First-principles data

Compound  Space group  System  Method  Remark  Result
RuI3  -  sheet  HSE12  -  calculated HOMO-LUMO gap 1.543 eV; highest spin moment of any atom 0.887 μ_B
ZrTa2NbN4  P-6m2  -  r2SCAN+D3(BJ)  -  formation energy per atom -1.48 eV atom⁻¹
BaZrWN4  P21/m  (110) surface, 8.0 Å film  PET-OMAD-S (machine-learned potential)  doubtful: the cells may differ in a second way, such as a distortion that only some of them made, so their differences needn't come from the stated change  surface energy σ 0.89 J m-2
TiW2Al9  Fmmm  -  r2SCAN  -  electronic density of states near the Fermi level (within about 0.4 eV) 0.339 states/eV per atom; excess enthalpy over a mechanical mixture of I4/mmm TiAl3 and I4/mmm WAl3 -41.58 meV per atom